First-principles data

Li4BaNaSi2 in Pmm2, 1 + 1 superlattice | PBE+D3 | computed band gap 0.0 eV
TiSnSe2S2 in P3m1, 2 + 2 superlattice | PBE0 | computed band gap 1.4 eV